Fe3Co4Ge2(01-13) surface (P-3m1)
functional: r2SCAN
remark: on (01−13), next to Co and Fe
EFS(H2O dissociation, adjacent fragments, r²SCAN): -1.60 eV

Hf3Ge2(001) surface (P4/mbm)
functional: r2SCAN
remark: on the Hf side of (001), next to Hf
EFS(H2O dissociation, adjacent fragments, r²SCAN): -3.82 eV

Zr5N2(112) surface (C2/c)
functional: r2SCAN
remark: on (112), next to Zr
EFS(H2O dissociation, adjacent fragments, r²SCAN): -3.43 eV

NbVP(210) surface (Pnma)
functional: r2SCAN
remark: on (210), O next to Nb, H to Nb and V
EFS(H2O dissociation, adjacent fragments, r²SCAN): -2.01 eV

La2Ni4GeSb3(112) surface (P4mm)
functional: r2SCAN
remark: on the NiGe side of (112), O next to La, H to La and Ni
EFS(H2O dissociation, adjacent fragments, r²SCAN): -1.52 eV

Hf2TiN (P63/mmc), (0001) surface
functional: r2SCAN
remark: on the Hf side of (0001), next to Hf
EFS(H2O dissociation, adjacent fragments, r²SCAN): -3.60 eV

BaCdSn3(112) surface (I4mm)
functional: r2SCAN
remark: on the Cd side of (112), O next to Ba and Cd, H to Ba and Sn
EFS(H2O dissociation, adjacent fragments, r²SCAN): -0.35 eV

B2 FeRh(110) surface
functional: r2SCAN
remark: on (110), next to Fe and Rh
EFS(H2O dissociation, adjacent fragments, r²SCAN): -1.03 eV

AuCu3-type USn3(111) surface
functional: r2SCAN
remark: on (111), O next to U, H to Sn
EFS(H2O dissociation, adjacent fragments, r²SCAN): -0.69 eV

Hf6ZrTi(0001) surface (P-6m2)
functional: r2SCAN
remark: on the Hf3Ti side of (0001), O next to Hf and Ti, H to Hf
EFS(H2O dissociation, adjacent fragments, r²SCAN): -3.76 eV

NbRuB(201) surface (Pmma)
functional: r2SCAN
remark: on (201), next to Nb
EFS(H2O dissociation, adjacent fragments, r²SCAN): -3.39 eV

Sr3Ni2In3(100) surface (C2/m)
functional: r2SCAN
remark: on the first side of (100), next to In and Sr
EFS(H2O dissociation, adjacent fragments, r²SCAN): -1.74 eV

BaRu2Ga2B(001) surface (P4/mmm)
functional: r2SCAN
remark: on (001), O next to Ba and Ga, H to Ga
EFS(H2O dissociation, adjacent fragments, r²SCAN): -1.97 eV

Pd5AuIn3(10-10) surface (P6_3/mcm)
functional: r2SCAN
remark: on the Pd side of (10−10), O next to In and Pd, H to Pd
EFS(H2O dissociation, adjacent fragments, r²SCAN): -0.41 eV

NiBe3 (I4/mmm), (112) surface
functional: r2SCAN
remark: on (112), O next to Be, H to Be and Ni
EFS(H2O dissociation, adjacent fragments, r²SCAN): -2.37 eV

TiPdAu2 (Pmmn), (001) surface
functional: r2SCAN
remark: on (001), O next to Ti, H to Au, Pd and Ti
EFS(H2O dissociation, adjacent fragments, r²SCAN): -0.88 eV